compound	case	method	remark	ΔBE(Zn 2p) relative to the Zn mean in the defect-free film [eV]
InGaZnO4 in the amorphous phase	Zn atom (neighbours O at 2.03, 2.04, 2.07 and 2.22 Å; H at 1.71 Å; nearest metal Zn at 3.08 Å; 1.71 Å from the defect) at interstitial H (charge -1; as H on metal; nearest metals Zn at 1.7 Å, In at 1.9 Å, Zn at 2.6 Å, Zn at 3.4 Å and Ga at 3.4 Å)	HSE06 ΔSCF on r2SCAN geometries	not checked against measurements; a learned potential made the glass; usually not the lowest form at this charge; without the cell's charged background, about 0.2 eV higher per unit of positive charge	0.04
amorphous ternary oxide containing indium and zinc in a mole ratio of 1 to 3	Zn atom (neighbours O at 1.98, 1.99, 2.00 and 2.01 Å; nearest metal Zn at 2.81 Å), defect-free quenched configuration #4	r2SCAN ΔSCF	not checked against measurements; a learned potential made the glass	-0.28